{"compound": "InGaZnO4 (amorphous, quench rate = 270 K/ps)", "system": "H atom (of a hydroxyl; nearest O at 0.979 and 2.06 Å; its O has Zn at 1.94 Å (which has 4 O), Zn at 2.03 Å (4 O), In at 2.49 Å (4 O)) at interstitial H (charge -1; as a hydroxyl; nearest metals Zn at 2.3 Å, Zn at 2.4 Å, In at 3.0 Å, Ga at 3.0 Å and In at 3.0 Å)", "method": "DFT (r2SCAN)", "remark": "such values missed their lab check, which had only other elements; a learned potential made the glass; metals trap two of the electrons, and in HSE06 such forms are almost never as stable as charge +1", "electric quadrupole coupling constant C_Q of the ²H nucleus [MHz]": 0.257, "EFG asymmetry parameter η": 0.02}
{"compound": "isolated slab with 6 metal-atom layers built from bulk P21/c HfO2 in the (-111) orientation", "system": "with 2 H2O taken up on each face, doped with 1 Ti for Hf per 44 Å² cell, dopants in the second cation layer", "method": "r2SCAN on r2SCAN+rVV10 geometries", "remark": "not checked against measurements", "energy to dissolve rutile TiO2 in the host and precipitate monoclinic HfO2 [eV per Ti]": 0.315}
{"compound": "hexagonal cadmium(II) sulfide", "system": "Br at the S position", "method": "r2SCAN+rVV10 with HSE06 band edges + a hydrogenic model with r2SCAN's band mass", "remark": "this method missed its lab check", "transition level ε(+/0) measured from the VBM [eV]": 2.20, "transition level ε(+/0) measured down from the CBM [eV]": 0.03, "experiment": "CdS (P63mc): defect level below the conduction band 32.5 meV (for Br, donor), defect level below the conduction band 0.03 eV (for Br, donor, on S site)"}
{"compound": "single boron adatom supported on monolayer ZrS2 in the 1T phase", "method": "DFT (PBEsol)", "remark": "not checked against measurements", "adatom adsorption energy E_ads (gas-phase atom as zero, negative if bound) [eV]": -4.877}
{"compound": "gaseous MoCl(NCMe)2⁻", "system": "singlet, anion of: bis(acetonitrile)chloromolybdenum", "method": "r2SCAN-D4//ωB97X-D3(BJ)", "relative electronic energy of the triplet (singlet = 0) [eV]": 0.37}
{"compound": "amorphous In-Ga-Zn oxide (In:Ga:Zn = 1:2:1)", "system": "In atom (bonded to 5 O; to 6 O without the defect; 3.41 Å from the defect) at an O vacancy holding one H (charge -1; as H on metal; the missing O was bonded to 1 In and 2 Ga; nearest metals Ga at 1.7 Å, Ga at 2.1 Å, Ga at 2.5 Å, In at 3.2 Å and In at 3.4 Å)", "method": "DFT (r2SCAN)", "remark": "not checked against measurements; a learned potential made the glass; metals trap two of the electrons, and in HSE06 such forms are almost never as stable as charge +1; includes a lasting rearrangement of the glass; without the cell's charged background, about 0.2 eV higher per unit of positive charge; with the core hole its sign may differ", "initial-state ΔBE(In 1s) vs. the In mean in the defect-free film [eV]": -0.01, "In 1s binding energy shift without final-state effects, relative to the same atom in the absence of the defect [eV]": -0.03}
{"compound": "amorphous In-Ga-Zn oxide (In:Ga:Zn = 3:1:2)", "system": "O atom (bonded to 3 In and 1 Zn; 3.45 Å from the defect) at an O vacancy holding one H (charge -1; as H on metal; the missing O was bonded to 1 In and 2 Zn; nearest metals Zn at 1.8 Å, Zn at 2.0 Å, In at 2.1 Å, In at 3.3 Å and Ga at 3.4 Å)", "method": "LAK on r2SCAN geometries", "remark": "such values missed their lab check; a learned potential made the glass; it may ionize in a larger cell; metals trap two of the electrons, and in HSE06 such forms are almost never as stable as charge +1", "oxygen-17 quadrupolar coupling C_Q [MHz]": -1.55}
{"compound": "the reactant complex of the gas-phase protolysis InCl3 + CH3CH(CH3)OH → In(CH3CH(CH3)O)Cl2 + HCl", "system": "singlet", "method": "ωB97X-D3(BJ)", "In-Cl internuclear distance for the bond broken in going from reactants to products [angstrom]": 2.32, "Mayer bond order for the indium–chlorine bond that undergoes cleavage in the reaction": 0.96, "H-O internuclear distance for the bond broken in going from reactants to products [angstrom]": 0.97, "Mayer bond order for the hydrogen–oxygen bond that undergoes cleavage in the reaction": 0.94, "distance between the In and O atoms that become bonded in the reaction [angstrom]": 2.23, "Mayer bond order of the new In–O bond made by the reaction": 0.33}
{"compound": "GaF3(01-12) at its sixfold site", "system": "reaction Ga* + F* + C2H6(g) → Ga(C2H5)* + HF(g) at a top Ga atom (originally bonded to 6 F), 2.01 nm² cell", "method": "rev-vdW-DF2//r2SCAN+rVV10", "remark": "not checked against measurements; a state may be metastable", "reaction energy for uptake of the ligand [eV]": 0.59}
{"compound": "Mg3CdTe4", "space_group": "P-43m, #215", "system": "As at the Te position, ordered phase of the alloy", "method": "hybrid DFT (HSE06)", "remark": "a further charge may be stable; not checked against measurements", "maximum stable charge state [e]": 1, "lower limit of the stable charge states [e]": -1}
{"compound": "SiO2 on fully strained Si0.5Ge0.5(001) (a∥ = a_Si)", "system": "Si dangling bond (backed by two Si and one Ge, a centre of the Pb family) near the interface, 0.9 Å into the Si0.5Ge0.5 from interface 1, total charge 0, reaction: Si-H + HF → Si-F + H2", "method": "RPBE", "remark": "one path at one site in one model; the products have a lower arrangement; not checked against measurements", "E_final − [E(isolated neutral passivated site) + E(HF, gas)] [eV]": -0.26}
{"compound": "MFM capacitor at V = 0 (film: Pca21 HfO2 (001), both electrodes: W (110))", "system": "8 cation planes thick, bcc W strained to fit the film, abrupt single-domain model, polarization counted from cubic fluorite, with 1/2 O removed and 1/2 N added for each outermost cation at its top interface, at the bottom electrode", "method": "PBEsol on r2SCAN+rVV10 geometries", "remark": "the same calculation in r2SCAN+rVV10 missed its lab check; includes any change in the interface's bonding", "switching-induced shift of the electron injection barrier (P away from minus toward the electrode) [eV]": -0.59}
{"compound": "amorphous Ga2O3", "system": "O atom (bonded to 3 Ga; 2.99 Å from the defect) at an O vacancy holding two H (charge +2; as one H on metal and a hydroxyl; the missing O was bonded to 3 Ga; nearest metals Ga at 1.9 Å, Ga at 2.3 Å, Ga at 2.5 Å, Ga at 2.7 Å and Ga at 2.9 Å)", "method": "DFT (r2SCAN)", "remark": "such values missed their lab check; a learned potential made the glass", "oxygen-17 quadrupolar coupling C_Q [MHz]": 5.79, "EFG asymmetry parameter η": 0.42}
{"compound": "non-crystalline In–Ga–Zn oxide with [In]:[Ga]:[Zn] = 1:1:2", "system": "Zn atom (bonded to 3 O; to 4 O without the defect; 2.26 Å from the defect) at an O vacancy (charge 0; the missing O was bonded to 1 Ga and 3 Zn; nearest metals Ga at 1.4 Å, Zn at 1.7 Å, Zn at 1.7 Å, Zn at 2.3 Å and Zn at 3.3 Å)", "method": "HSE06 on r2SCAN geometries", "remark": "such values missed their lab check; a learned potential made the glass", "QCC C_Q for Zn-67 [MHz]": 44.7}
{"compound": "non-crystalline In–Ga–Zn oxide with [In]:[Ga]:[Zn] = 1:1:4", "system": "O atom (bonded to 2 In and 2 Zn; 3.33 Å from the defect) at an O vacancy holding one H (charge +1; as H on metal; the missing O was bonded to 1 In and 2 Zn; nearest metals Zn at 1.7 Å, Zn at 1.7 Å, Zn at 2.8 Å, In at 3.0 Å and In at 3.3 Å)", "method": "LAK on r2SCAN geometries", "remark": "such values missed their lab check; a learned potential made the glass; includes a lasting rearrangement of the glass", "oxygen-17 quadrupolar coupling C_Q [MHz]": -1.56}
{"compound": "the intermediate in the aqueous oxidation of the Si-Si bond of SiF3-Si(GeH3)3 (a cluster model of SiGe) by HO2⁻", "system": "3 further explicit waters, etchant at 1 mol/L, multistep oxidation; at this point: adduct", "method": "B3LYP-D4/C-PCM", "interatomic distance r(Si-Si) for the bond to the departing group [angstrom]": 2.366, "Si-O bond length (entering group) [angstrom]": 1.767, "entering group–reaction centre–leaving group bond angle [°]": 85}
{"compound": "SnO2(110) (rutile, fluorinated, F coverage 9.3 nm⁻²)", "system": "reaction Sn* + 4 F* + 4 Si(CH3)3(OCH3)(g) → Sn vacancy + Sn(OCH3)4(g) + 4 SiF(CH3)3(g) at a top Sn atom (originally bonded to 5 O and 1 F), 1.29 nm² supercell", "method": "HSE06-D3(BJ)//r2SCAN+rVV10", "remark": "r2SCAN+rVV10 missed its lab check on which materials etch; sensitive to the slab's thickness", "overall energy of reaction per atom etched [eV]": 4.83}
{"compound": "amorphous SiO2 surface carrying 4.1 × 10¹⁴ OH/cm²", "system": "band of the antisymmetric Si-O stretch of O bonded to two Si (mixed with the O-C stretch of CH3 bonded to O; one mode per cell) at the reacting site after the step O-H* + SiPh(OMe)3 → O-SiPh(OMe)2* + MeOH, 1.5 nm² surface cell", "method": "DFT (PBEsol)", "remark": "not checked against measurements; one small patch, and a learned potential made the glass; the product may have lower forms", "surface-normal component of the infrared intensity per cell [km/mol]": 280}
{"compound": "Ga7AlAs8", "space_group": "F-43m, #216", "system": "Fe interstitial, ordered phase of the alloy", "method": "r2SCAN with HSE06 band edges", "remark": "a lower state may be missing; such peaks were too low in GaN", "emission peak energy for radiative hole capture in charge state 0 [eV]": 0.88}
{"compound": "H adsorbed on clean NbN(100), coverage 15.5 nm⁻²", "system": "0.78 nm² supercell", "method": "r2SCAN+rVV10", "remark": "a rebuilt layer, which a real surface needn't reach; from a provisional projection", "ICOHP_avg,before of retained Nb–N back bonds for surface Nb that ends up bonded to 1 added H [eV]": -3.56, "mean ICOHP of the intact Nb–N back bonds after modification, for surface Nb bonded to 1 added H [eV]": -3.40}
{"compound": "bare MgO(100)", "system": "F atom (in C4F5; bonded to C, and to Mg of the surface; one of 2 alike) of reacted hexafluorobutadiene (split into C4F5 (on Mg and O) and F (on Mg)), coverage 0.71 per nm²", "method": "PBEsol ΔSCF on r2SCAN+rVV10 geometries", "remark": "its lab check passed, but had no case like this; other products may be lower", "F 1s binding energy (referenced to the vacuum level of the adsorbate-free surface, calibrated to one measured line) [eV]": 691.42}
{"compound": "reaction Si2H6* → 2 SiH3* on Si-terminated tetragonal MoSi2(112) precovered with 3.6 (Cp) per nm²", "system": "supercell area of 1.65 nm²", "method": "harmonic transition-state theory on RPBE//rev-vdW-DF2", "remark": "the barrier may be too high, as the path starts above the reactants' lowest state; the layer rearranges into a higher form than its reference, and a lower one may exist; the search may have missed a lower arrangement of the layer; the reactant is unbound in this method, so this means little", "base-10 logarithm of the forward reaction rate constant in s⁻¹ at 200 °C": -15.3, "base-10 logarithm of the forward reaction rate constant in s⁻¹ at 300 °C": -10.7, "base-10 logarithm of the forward reaction rate constant in s⁻¹ at 400 °C": -7.4}
{"compound": "Al(CH3)3* → Al(CH3)2* + CH3* step on a mixed Al/Co-terminated CoAl(110) slab carrying 3.3 co-adsorbed CH2CHCH2 per nm²", "system": "supercell area of 0.91 nm²", "method": "RPBE//rev-vdW-DF2", "remark": "only an estimate, as no saddle converged; DFT didn't follow the whole path; the reactant is unbound in this method, so this means little", "activation energy from the adsorbed reactant [eV]": 0.51}
{"compound": "monoclinic hafnium dioxide", "system": "Mg at the Hf position next to Sn at the Hf position, charge -1, spin 1/2, about C1 symmetry, nucleus: Hf with 7 O at 2.03 to 2.21 Å, 2.17 Å from the atom with the most spin", "method": "hybrid DFT (HSE06)", "remark": "this charge is never the stable one; the isotropic part lacks core polarization", "principal component of A(¹⁷⁷Hf) with the smallest absolute value [MHz]": -18.4, "intermediate-magnitude principal value of the ¹⁷⁷Hf hyperfine tensor [MHz]": -19.1, "largest-magnitude principal value of the ¹⁷⁷Hf hyperfine tensor [MHz]": -21.3}